Simulation summary

tetragonal (P42/nmc) HfO2 with Gd on 12.5% of the cation sites, Ce on 6.25% of the cation sites and compensating vacancies on 3.12% of the O sites, stress-free, one quasi-random Hf26Gd4Ce2O62 cell; hybrid DFT (HSE06) (remark: not checked against measurements; the tetragonal cell is distorted, and is tetragonal only on average); average high-frequency dielectric constant ε$_∞$: 4.43
polar o-HfO$_2$ with 12.5% of the cations replaced by Ti, stress-free, one quasi-random Hf28Ti4O64 cell; DFT (LDA) (remark: not checked against measurements); average high-frequency dielectric constant ε$_∞$: 5.48
P21/c ZrO$_2$ with 3.12% of the cations replaced by Gd and 3.12% by Nb, stress-free, one quasi-random Zr30GdNbO64 cell; DFT (r2SCAN) (remark: not checked against measurements); average high-frequency dielectric constant ε$_∞$: 4.89
HfO$_2$, tetragonal, S.G. P42/nmc, 6.25% of cation sites occupied by Ti, clamped to the polar phase's (111) plane at -3% biaxial strain, in its own lowest orientation, one quasi-random Hf30Ti2O64 cell; r2SCAN+rVV10 (remark: not checked against measurements; the tetragonal cell is distorted, and is tetragonal only on average); average high-frequency dielectric constant ε$_∞$: 4.70
dual cation-doped m-HfO$_2$ (P21/c) with La on 6.25% and Y on 6.25% of cation sites and charge-compensating vacancies on 3.12% of O sites, stress-free, one quasi-random Hf28La2Y2O62 cell; DFT (PBEsol) (remark: not checked against measurements); average high-frequency dielectric constant ε$_∞$: 4.88
tetragonal P42/nmc ZrO$_2$ with Ba substituting 3.12% of the cation sites and charge-compensating vacancies on 1.56% of the O sites, clamped to the polar phase's (111) plane at -1% biaxial strain, in its own lowest orientation, one quasi-random Zr31BaO63 cell; DFT (r2SCAN) (remark: not checked against measurements; the tetragonal cell is distorted, and is tetragonal only on average); average high-frequency dielectric constant ε$_∞$: 4.99
tetragonal (P42/nmc) ZrO2 with Be on 9.38% of the cation sites and compensating vacancies on 4.69% of the O sites, stress-free, one quasi-random Zr29Be3O61 cell; r2SCAN+rVV10 (remark: not checked against measurements; the tetragonal cell is distorted, and is tetragonal only on average); average high-frequency dielectric constant ε$_∞$: 4.80
tetragonal (P42/nmc) Hf0.5Zr0.5O2 with Y on 12.5% of the cation sites, Ce on 6.25% of the cation sites and compensating vacancies on 3.12% of the O sites, stress-free, one quasi-random Hf13Zr13Y4Ce2O62 cell; r2SCAN+rVV10 (remark: not checked against measurements; the tetragonal cell is distorted, and is tetragonal only on average; nearer to cubic than to tetragonal); average high-frequency dielectric constant ε$_∞$: 4.93
tetragonal (P42/nmc) HfO2 with La on 6.25% of the cation sites and compensating vacancies on 1.56% of the O sites, clamped to the polar phase's (001) plane at -2% biaxial strain, in its own lowest orientation, one quasi-random Hf30La2O63 cell; DFT (PBEsol) (remark: not checked against measurements; the tetragonal cell is distorted, and is tetragonal only on average); average high-frequency dielectric constant ε$_∞$: 5.11
vacancy-compensated Er-doped ZrO$_2$ (monoclinic, P21/c) with 18.8% Er on cation sites and 4.69% vacancies on O sites, stress-free, one quasi-random Zr26Er6O61 cell; DFT (LDA) (remark: not checked against measurements); average high-frequency dielectric constant ε$_∞$: 5.02
Hf$_{0.5}$Zr$_{0.5}$O$_2$, tetragonal, S.G. P42/nmc, 12.5% of cation sites occupied by Ce, stress-free, one quasi-random Hf14Zr14Ce4O64 cell; DFT (LDA) (remark: not checked against measurements); average high-frequency dielectric constant ε$_∞$: 5.76
monoclinic (P21/c) ZrO2 with La on 18.8% of the cation sites and compensating vacancies on 4.69% of the O sites, stress-free, one quasi-random Zr26La6O61 cell; DFT (r2SCAN) (remark: not checked against measurements); average high-frequency dielectric constant ε$_∞$: 4.68